compound; space group; case; functional; result
Ag4InGa; Cmcm; -0.5% biaxial strain in the (100) plane; PET-OMAD-S (machine-learned potential); "E_strained − E_unstrained 0.399 meV atom⁻¹; mean in-plane stress σ∥ (positive = tensile) -0.743 GPa"
WNi₈; I4/mmm, No. 139; uniaxial [100] strain of +2.4%, laterally clamped; PET-OMat-S (machine-learned potential); "E_strained − E_unstrained 6.930 meV atom⁻¹; σ (uniaxial, tension positive) 7.861 GPa"
PuIr₃B₂; P6/mmm, No. 191; +0.8% biaxial strain parallel to (0001); MACE-MPA-0 (machine-learned potential); "E_strained − E_unstrained 2.202 meV atom⁻¹; mean in-plane stress σ∥ (positive = tensile) 3.236 GPa"
BaCaTi₂O₆; Pmm2, No. 25; +2.4% biaxial strain parallel to (100); r²SCAN; "E_strained − E_unstrained 7.750 meV atom⁻¹; mean in-plane stress σ∥ (positive = tensile) 3.862 GPa"